Calculated properties

DFT-r2SCAN gives a (201)-oriented surface of Ta2Nb3C4 in C2/m, #12 a surface energy of 2.21 J/m².
DFT-r2SCAN gives MgNi3Si2 in C2/m, #12 a volume of 12.9 Å³ per atom.
DFT-r2SCAN predicts that a (110)-oriented surface of B2 MnZn has an adsorption energy of whole H2O in r2SCAN of -0.51 eV.
DFT-r2SCAN predicts that W3Cr5 in Amm2, #38 has a net magnetic moment of 0.01 μB per atom.
DFT-r2SCAN gives interstitial F in Ti2In2N in R-3m a binding energy of one added F atom of 2.83 eV, a volume that one added F atom takes up of 8.5 Å³ and a change of the cell's net moment with one F atom added of 0.00 μB.
G₀W₀@r2SCAN, before the exciton predicts that Ba2WO3F4 in Cc has a theoretical band gap by G0W0, before the exciton of 6.30 eV.
r2SCAN+rVV10 predicts that AgHgS in C2/m, #12 has a bulk modulus of 35 GPa.
DFT-r2SCAN gives a (10-10)-oriented surface of D019 Ni3Sn (spin-unpolarized) a surface energy of 1.46 J/m².
DFT-r2SCAN predicts that LaPd2Zn in Pnma, #62 has a volume of 19.5 Å³ per atom.
derived from HSE06, and from the study of self-trapping (r2SCAN+rVV10, with the carrier's self-interaction removed), with any spin-orbit correction predicts that Mg5CdS6 in P31m, #157 has a theoretical band gap, with any spin-orbit shift, less the depth of the self-trapped hole's level of 2.62 eV.
G₀W₀@r2SCAN gives Cs2TeO2F4 in C2/m a theoretical band gap by G0W0 of 6.93 eV.
DFT-r2SCAN gives the (114) surface of V12Ga3Ge in Pmmm a work function of 4.06 eV.
the study of doping limits (r2SCAN+rVV10, against HSE06's band edges) gives Cs2Te3 in Cmc2_1, #36 a n-type doping limit below the conduction-band bottom of -0.41 eV and a p-type doping limit above the valence-band top of 0.01 eV.
DFT-r2SCAN predicts that a (11-20)-oriented surface of MgZrO3 in R3c, #161 has a surface energy of 1.67 J/m².
r2SCAN+rVV10 predicts that In5Te6 in C2/m, #12 has a density of 6.65 g/cm³, an energy above competing phases of 26 meV/atom, a cohesive energy of 2.97 eV/atom and a states at Fermi level of 0.25 per eV per atom.
DFT-r2SCAN predicts that a (102)-oriented surface of Cd3BeSe4 in I-42m, #121 has a surface energy of 0.38 J/m².
DFT-r2SCAN predicts that Sr3Ga3N5 in P-1 has a volume of 15.3 Å³ per atom.
an independent-particle absorption spectrum (r2SCAN, shifted to HSE06's gap) gives TlAg15Ga16Se24S8 in P1 (gap: HSE06, wavelength: 589, thickness: 500) a theoretical height of the onset of absorption above the band gap of 0.29 eV, a refractive index at 589 nm of 2.97 and a birefringence at 589 nm of 0.180.
DFT-r2SCAN gives a (10-1)-oriented surface of Ba2Cu2Cd2S5 in C2/m, #12 an ionization potential of 4.47 eV.
DFT-r2SCAN predicts that a (210)-oriented surface of Hf5TaGe4 in P4/m, #83 has a surface energy of 2.12 J/m².
DFT-r2SCAN predicts that Mg11Cu4In9 in Cmmm has a mean energy of a set of vacancies of 0.24 eV.
DFT-r2SCAN predicts that MgZnSeS in P3m1 has a density of 3.66 g/cm³, an energy above competing phases of 24 meV/atom and a cohesive energy of 3.41 eV/atom.
DFT-r2SCAN predicts that CuScS2 in Pnma, #62 has a formation energy of -1.48 eV per atom.
DFT-HSE06 predicts that Ba2InAlO5 in P63/mmc has a complexity factor of the electrons in HSE06 of 1, an electron mass in HSE06, in the lightest direction of 0.47 mₑ, an electron mass in HSE06, in the heaviest direction of 0.48 mₑ, a least vertical distance from the electrons' band to the next, near its edge, in HSE06 of 0.19 eV, an assured complexity factor of the electrons in HSE06 of 1 and an assured density-of-states mass of the electrons in HSE06 of 0.46 mₑ.
the study of doping limits (r2SCAN+rVV10, against HSE06's band edges) gives K2HgSnSe4 in I-42m a n-type doping limit below the conduction-band bottom of 0.345 eV.
HSE06's gap, shifted by Allen-Heine-Cardona theory (r2SCAN) and a learned potential's expansion (of a structure that only it relaxed) gives AgAl3As2Se2 in P-4m2 a band gap at 300 K, with r2SCAN's phonons of 1.98 eV.
DFT-r2SCAN predicts that Li2HfWO6 in Pc, #7 has a net magnetic moment of 0.00 μB per atom.
DFT-PBEsol predicts that L21 YPd2In has a volume of 18.7 Å³ per atom.
DFT-r2SCAN gives CaPtCd2 in Cmcm, #63 a shear modulus of 23 GPa and a Young's modulus of 62 GPa.
DFT-r2SCAN gives Dy2TlN in P6_3/mmc, #194 a shear modulus of 53 GPa and a Young's modulus of 133 GPa.
DFT-r2SCAN predicts that Hf2S3 in C2/m has a density of 7.62 g/cm³, an energy above competing phases of 4 meV/atom, a cohesive energy of 6.10 eV/atom and a states at Fermi level of 0.40 per eV per atom.
DFT-r2SCAN gives AgZn2InO4 in I-42m, #121 a formation energy of -1.28 eV per atom.